First-principles data

Formula & Case & Method & Remark & Slab energy in excess of the bulk crystal divided by the total area of both surfaces [J m-2] & E$_{rel}$ (reference: bulk monoclinic P21/c) [meV per cation] & E$_{vac}$(P+ face) − E$_{vac}$(P− face) [eV] \\
\hline
freestanding ZrO$_2$ membrane with (001) faces and 6 cation layers, derived from the polar oIII polymorph (Pca2_1) & polar axis c, with 1 × (O²⁻ added on the positive face and O²⁻ taken off on the negative face) per 27 Å² cell, faces named by its polarization as cut & HSE06 on r2SCAN+rVV10 geometries & not checked against measurements; the film left that phase as it relaxed, and what it became depends on the search & 1.276 & 416.9 & 0.00 \\